First-principles data

[r²SCAN+rVV10, harmonic] Na2Sn4O9 (P-3c1), element: Na: 1D u_rms(Na) at 298 K (r2SCAN) = 0.088 Å